First-principles data

- orthorhombic W2Ta2TiC5 (Imm2): PET-OMat-S (machine-learned potential) lowest optical phonon frequency at Γ (imaginary shown as negative) 13.77 1/cm
- cubic Ni7Fe (Fm-3m): MACE-MPA-0 (machine-learned potential) lowest optical phonon frequency at Γ (imaginary shown as negative) 133.8 1/cm
- rhombohedral AlInPAs (R3m), (0001)-plane biaxial strain: +2%: PET-OMat-S (machine-learned potential) lowest optical phonon frequency at Γ (imaginary shown as negative) 65.92 1/cm
- Fe2PtNi5 (Pmmm): EAM (force field) lowest optical phonon frequency at Γ (imaginary shown as negative) 111.6 1/cm
- Mg2PCl (R3m): PBE+D3(BJ) lowest optical phonon frequency at Γ (imaginary shown as negative) 69.35 1/cm
- BeCd2HgS4 (Pm): revPBE (remark: doubtful) lowest optical phonon frequency at Γ (imaginary shown as negative) 30.01 1/cm
- Cd4Zn2S5Te (P3m1), at 2 GPa: DFT-PBE lowest optical phonon frequency at Γ (imaginary shown as negative) 23.38 1/cm
- hexagonal ordered GaTe0.5Se0.5 (P-6m2), (0001)-plane biaxial strain: +2.4%: DFT (LDA) lowest optical phonon frequency at Γ (imaginary shown as negative) 19.05 1/cm
- GaAlAsSb (P3m1), +5.4% shear strain between [1-100] and [0001]: PET-OMAD-S (machine-learned potential) lowest optical phonon frequency at Γ (imaginary shown as negative) 48.74 1/cm
- ferroelectric lithium tantalate (R3c), (0001)-plane biaxial strain: +1.2%: DFT-PBEsol lowest optical phonon frequency at Γ (imaginary shown as negative) 133.7 1/cm
- cadmium iodide, 2D slab: DFT-r2SCAN lowest optical phonon frequency at Γ (imaginary shown as negative) 49.53 1/cm
- AlN (Fm-3m), -1% uniaxial strain along [111]: PBE+D3 lowest optical phonon frequency at Γ (imaginary shown as negative) 473.2 1/cm
- MoSi2-type Hf2Cu (I4/mmm), -1.2% uniaxial strain along [001]: DFT-PBEsol lowest optical phonon frequency at Γ (imaginary shown as negative) 127.0 1/cm
- CaIn2Si2 (P4mm): PET-OMat-S (machine-learned potential) lowest optical phonon frequency at Γ (imaginary shown as negative) 76.11 1/cm
- KLaRu2O6 (Amm2): DFT-r2SCAN lowest optical phonon frequency at Γ (imaginary shown as negative) 107.3 1/cm
- TiSi (Cmmm), -0.8% uniaxial strain along [001]: DFT (LDA) lowest optical phonon frequency at Γ (imaginary shown as negative) 134.0 1/cm
- Au4C3 (R-3m): PET-MAD-S 1.6 (machine-learned potential) lowest optical phonon frequency at Γ (imaginary shown as negative) -219.3 1/cm
- NbAs (I41md): rSCAN lowest optical phonon frequency at Γ (imaginary shown as negative) 146.0 1/cm
- trigonal GaInCu2O4 (P-3m1): SevenNet-0 (machine-learned potential) lowest optical phonon frequency at Γ (imaginary shown as negative) 33.60 1/cm
- orthorhombic MoZrHfN3 (Imm2): MACE-MPA-0 (machine-learned potential) lowest optical phonon frequency at Γ (imaginary shown as negative) 71.18 1/cm
- hexagonal CuTi (P-6m2), (0001)-plane biaxial strain: -1.6%: DFT-PBEsol lowest optical phonon frequency at Γ (imaginary shown as negative) 120.9 1/cm
- monoclinic MoVZrSi6 (P2): MACE-MPA-0 (machine-learned potential) lowest optical phonon frequency at Γ (imaginary shown as negative) 147.1 1/cm
- tetragonal ordered Ge0.9Si0.1 (I-4m2), +2.25% [100]/[001] shear strain: DFT-PBEsol lowest optical phonon frequency at Γ (imaginary shown as negative) 60.90 1/cm
- rhombohedral ordered AlP0.5As0.5 (R3m), (0001)-plane biaxial strain: +0.5%: DFT-PBEsol lowest optical phonon frequency at Γ (imaginary shown as negative) 85.71 1/cm, ε∞ (isotropic average) 8.929